Simulation summary

| Crystal | Symmetry | Case | Method | Result | measured |
|---|---|---|---|---|---|
| trigonal ordered In<sub>0.5</sub>Ga<sub>0.5</sub>P | #156 | (11-20) surface plane, 6.0 Å film | HSE06@PBE | computed smallest direct gap 2.091 eV | bulk In0.5Ga0.5P (alloy, F-43m): band gap 1.9 eV (298 K, direct, random alloy (disordered Ga/In)) |
| monoclinic Pd<sub>5</sub>Se<sub>4</sub> | #14 | (100) surface plane, 12.9 Å film | optB88-vdW | workfunction 5.42 eV | - |